Computed values

rock-salt magnesium oxide (100)/rock-salt nickel oxide (100) interface / r2SCAN+rVV10 with HSE06 band edges / VBO (film relative to the substrate): -1.21 eV / CBO (film relative to the substrate): 0.856 eV
rock-salt magnesium oxide (100)/rhombohedral zirconium dichloride (0001) interface / r2SCAN+rVV10 with HSE06 band edges / VBO (film relative to the substrate): -1.59 eV / CBO (film relative to the substrate): 3.73 eV
F-43m BAs(110) on Fm-3m KCl(100) / r2SCAN+rVV10 with HSE06 band edges / VBO (film relative to the substrate): 1.86 eV / CBO (film relative to the substrate): -2.97 eV
cubic indium phosphide (110)/perovskite lanthanum lutetium oxide (100) interface / r2SCAN+rVV10 with HSE06 band edges / VBO (film relative to the substrate): 2.12 eV / CBO (film relative to the substrate): -3.05 eV
Fm-3m BaF2(111) on R-3m Sb2Te3(0001) / r2SCAN+rVV10 with HSE06 band edges / VBO (film relative to the substrate): -4.24 eV / CBO (film relative to the substrate): 4.38 eV
scheelite calcium tungstate (001)/cubic copper niobium sulfide (110) interface, fit 2 / r2SCAN+rVV10 with HSE06 band edges / VBO (film relative to the substrate): -3.25 eV / CBO (film relative to the substrate): -0.247 eV
rock-salt magnesium oxide (100)/cubic lead telluride (100) interface / r2SCAN+rVV10 with HSE06 band edges / VBO (film relative to the substrate): -1.92 eV / CBO (film relative to the substrate): 4.38 eV
P63/mmc WSe2(0001) on P63mc ZnO(0001)A / r2SCAN+rVV10 with HSE06 band edges / VBO (film relative to the substrate): 0.458 eV / CBO (film relative to the substrate): -0.648 eV
rhombohedral RbTbSe$_2$(0001)/indium monoselenide (0001) [P6$_3$/mmc] interface / r2SCAN+rVV10 with HSE06 band edges (remark: 4f levels left out) / VBO (film relative to the substrate): 1.32 eV / CBO (film relative to the substrate): 2.73 eV
cubic strontium titanate (110)/cubic magnesium stannide (110) interface / r2SCAN+rVV10 with HSE06 band edges / VBO (film relative to the substrate): -3.48 eV / CBO (film relative to the substrate): -0.183 eV
rhombohedral LiRhO$_2$(0001)/tetragonal copper indium diselenide (103) interface / r2SCAN+rVV10 with HSE06 band edges / VBO (film relative to the substrate): -0.294 eV / CBO (film relative to the substrate): 2.35 eV
hexagonal tungsten diselenide (0001)/tetragonal Ga$_2$AsP(112) [zincblende (110)] interface / r2SCAN+rVV10 with HSE06 band edges / VBO (film relative to the substrate): 0.435 eV / CBO (film relative to the substrate): 0.0910 eV
trigonal CaMg$_2$Sb$_2$(0001)/hexagonal molybdenum diselenide (0001) interface, fit 2 / r2SCAN+rVV10 with HSE06 band edges / VBO (film relative to the substrate): 1.33 eV / CBO (film relative to the substrate): 1.10 eV
zinc-blende zinc telluride (110)/monoclinic aluminum niobate (110) interface / r2SCAN+rVV10 with HSE06 band edges / VBO (film relative to the substrate): 3.27 eV / CBO (film relative to the substrate): 0.188 eV
cubic silicon(100)/cubic germanium(110) interface, fit 4 / r2SCAN+rVV10 with HSE06 band edges / VBO (film relative to the substrate): -0.573 eV / CBO (film relative to the substrate): -0.128 eV; vs measured: the interface of Ge with Si: conduction band offset = 0.16 eV (in size, average, amorphous or crystalline overlayers on (111), photoemission); the interface of Si with Ge: valence band offset = 0.83 eV (Ge's edge is the higher, (100) face, pseudomorphic, strained Ge on Si substrate, X-ray photoelectron spectroscopy)
cubic carbon(110)/rhombohedral cadmium cyanamide (01-12) interface, fit 2 / r2SCAN+rVV10 with HSE06 band edges / VBO (film relative to the substrate): 0.751 eV / CBO (film relative to the substrate): 2.46 eV
P42/mnm ZnF2(110) on P212121 Rb2S5(001) / r2SCAN+rVV10 with HSE06 band edges / VBO (film relative to the substrate): -2.66 eV / CBO (film relative to the substrate): 0.736 eV
rhombohedral magnesium titanate (01-12)/hexagonal tungsten diselenide (0001) interface, fit 2 / r2SCAN+rVV10 with HSE06 band edges / VBO (film relative to the substrate): -2.32 eV / CBO (film relative to the substrate): 1.53 eV
spinel magnesium orthogermanate (110)/orthorhombic lanthanum scandate (100) interface, fit 2 / r2SCAN+rVV10 with HSE06 band edges / VBO (film relative to the substrate): -0.441 eV / CBO (film relative to the substrate): -1.03 eV
orthorhombic molybdenum trioxide (100)/trigonal MgO$_2$H$_2$(0001) interface / r2SCAN+rVV10 with HSE06 band edges / VBO (film relative to the substrate): -1.38 eV / CBO (film relative to the substrate): -4.72 eV
tetragonal copper zinc germanium selenide (101)/trigonal hafnium diselenide (0001) interface / r2SCAN+rVV10 with HSE06 band edges / VBO (film relative to the substrate): 0.158 eV / CBO (film relative to the substrate): -0.0459 eV
half-Heusler lithium zinc phosphide (110)/fluorite thorium dioxide (110) interface, fit 2 / r2SCAN+rVV10 with HSE06 band edges / VBO (film relative to the substrate): 3.27 eV / CBO (film relative to the substrate): -0.908 eV
rhombohedral NaScO$_2$(0001)/cubic aluminum arsenide (110) interface / r2SCAN+rVV10 with HSE06 band edges / VBO (film relative to the substrate): 0.794 eV / CBO (film relative to the substrate): 4.60 eV
Pnma YScO3(001) on I-42d CuGaSe2(110), fit 2 / r2SCAN+rVV10 with HSE06 band edges / VBO (film relative to the substrate): -2.03 eV / CBO (film relative to the substrate): 2.91 eV
P4mm BaTiO3(110) on Cc Cu2SiSe3(010) / r2SCAN+rVV10 with HSE06 band edges / VBO (film relative to the substrate): -2.83 eV / CBO (film relative to the substrate): -0.964 eV
cubic cesium lead fluoride (110)/trigonal silica(01-11) interface / r2SCAN+rVV10 with HSE06 band edges / VBO (film relative to the substrate): 3.50 eV / CBO (film relative to the substrate): -1.61 eV
tetragonal HgCdTe$_2$(001) [zincblende (100)]/rhombohedral silver indium oxide (01-12) interface / r2SCAN+rVV10 with HSE06 band edges / VBO (film relative to the substrate): 1.05 eV / CBO (film relative to the substrate): -0.131 eV
hexagonal barium nickelate (11-20)/tetragonal NaMgAs(001) interface / r2SCAN+rVV10 with HSE06 band edges / VBO (film relative to the substrate): -2.55 eV / CBO (film relative to the substrate): -1.11 eV
cubic gallium phosphide (110)/rhombohedral RbDyO$_2$(10-14) interface / r2SCAN+rVV10 with HSE06 band edges (remark: 4f levels left out) / VBO (film relative to the substrate): 2.23 eV / CBO (film relative to the substrate): -0.591 eV
trigonal germanium dioxide (10-11)/tetragonal barium triselenide (001) interface / r2SCAN+rVV10 with HSE06 band edges / VBO (film relative to the substrate): -3.28 eV / CBO (film relative to the substrate): 0.298 eV
P-3m1 PtS2(0001) on C2/c Li3TaO4(001) / r2SCAN+rVV10 with HSE06 band edges / VBO (film relative to the substrate): 1.59 eV / CBO (film relative to the substrate): -3.36 eV
tetragonal palladium(II) selenide (001)/hexagonal tungsten diselenide (0001) interface / r2SCAN+rVV10 with HSE06 band edges / VBO (film relative to the substrate): -0.0875 eV / CBO (film relative to the substrate): -0.595 eV